[r²SCAN] zinc-blende GaP [F-43m], Fe on Ga's site: nearest-neighbour Fe–P distance, charge state 0 = 2.33 Å, iron displacement from the lattice site in the 0 charge state = 0.03 Å, nearest-neighbour Fe–P distance, charge state -1 = 2.32 Å, iron displacement from the lattice site in the -1 charge state = 0.03 Å, nearest-neighbour Fe–P distance, charge state -2 = 2.25 Å, iron displacement from the lattice site in the -2 charge state = 0.01 Å